Crystal, System, Theory, Remark, Activation barrier from the separately adsorbed reactants [eV]
elementary step Mo(NH)F* + H* → Mo(NH)* + HF* on β-Mo2N(001) with mixed Mo/N termination, -, rev-vdW-DF2, "this method missed its lab check; the barrier may be far too high, as the path may not begin at the reactant's lowest pose", 2.77
reaction Mo((CH3)3CN)2(N(CH3)2)2* + O* → Mo((CH3)3CN)2(CH3NCH2)(N(CH3)2)* + OH* on Mo(321), -, optB88-vdW//rev-vdW-DF2, "the same calculation in rev-vdW-DF2 missed its lab check; only an estimate, as no saddle converged", 1.20
Langmuir–Hinshelwood step Al(CH3)(a) + H(a) → Al(a) + CH4(a) on the (10-15) face of Ru, -, RPBE//rev-vdW-DF2, -, 1.41
surface step CuCl* + Si* → Cu* + SiCl* on a Cu(111) surface, -, rev-vdW-DF2, "this method missed its lab check; the saddle is only one stage's, and another may be higher; a lower minimum lies just before the saddle; DFT didn't follow the whole path; the top lies below the separated reactants or products", -0.09
the reaction cyclo[CH2CHCHCHCH2CHCHCH]* + O* → cyclo[CCHCH2CHCHCHCH2CH]* + OH* on Rh(111), -, RPBE//rev-vdW-DF2, -, 1.63
reaction Ir(MeCp)(chd)* + O* → Ir(cyclo[C(CH2)CHCHCHCH])(chd)* + OH* on Ir(211), "chd: 1,3-cyclohexadiene", r2SCAN+rVV10//rev-vdW-DF2, the same calculation in rev-vdW-DF2 missed its lab check, 2.28
surface reaction TiBr4* + AlCl2* → AlBrCl2* + TiBr3* on the Al-terminated γ-TiAl(110) surface, -, r2SCAN+rVV10//rev-vdW-DF2, the same calculation in rev-vdW-DF2 missed its lab check; the slab's lower magnetic state isn't used, 0.36
TaNF2* + H* → TaNF* + HF* on the N-terminated ε-TaN(10-11) surface, -, optB88-vdW//rev-vdW-DF2, "the same calculation in rev-vdW-DF2 missed its lab check; the saddle is only one stage's, and another may be higher; freeing the products takes more than this barrier; DFT didn't follow the whole path; a reactant or product has no intact minimum", 3.18
elementary step NH3(ads) + F(ads) → NH2(ads) + HF(ads) on tetragonal MoSi2(112) with Si termination, -, optB88-vdW//rev-vdW-DF2, the same calculation in rev-vdW-DF2 missed its lab check; the top lies below the separated reactants or products, 1.11
NH3(a) + Cl(a) → NH2(a) + HCl(a) step on the Si termination of HfSi(210) (axis lengths b < c < a), -, optB88-vdW//rev-vdW-DF2, the same calculation in rev-vdW-DF2 missed its lab check; freeing the products takes more than this barrier; a reactant or product has no intact minimum, 2.07
CH3CH2OH* + Br* -> CH3CH2O* + HBr* on W (110), -, r2SCAN+rVV10//rev-vdW-DF2, the same calculation in rev-vdW-DF2 missed its lab check, 1.44
reaction Ni(acac)2* + H* → Ni(acac)* + Hacac* on Al/Ni-terminated NiAl(110), "Hacac: acetylacetone (enol), acac: acetylacetonate", rev-vdW-DF2, "this method missed its lab check; only an estimate, as no saddle converged", 0.79
Ta(CH3)3Cl2* + Al(CH3)2* -> Ta(CH3)3Cl* + Al(CH3)2Cl* on Al-terminated Al3Ta (110), -, RPBE//rev-vdW-DF2, "an adsorbed state has a lower form, perhaps behind a barrier; only an estimate, as no saddle converged", 0.56
reaction TiCpCl3* + H* → TiCpCl2* + HCl* on Si-terminated C49-TiSi2(021) (axes a < c < b), -, r2SCAN+rVV10//rev-vdW-DF2, "the same calculation in rev-vdW-DF2 missed its lab check; only an estimate, as no saddle converged", 1.29
NH3* + I* → NH2* + HI* on the Si-terminated IrSi(011) surface (b < a < c), -, rev-vdW-DF2, this method missed its lab check, 1.52
reaction of adsorbed H2 with adsorbed I to give adsorbed HI and adsorbed H on the Si-terminated (10-12) surface of TaSi2, -, r2SCAN+rVV10//rev-vdW-DF2, the same calculation in rev-vdW-DF2 missed its lab check; the surface itself rearranges, 1.34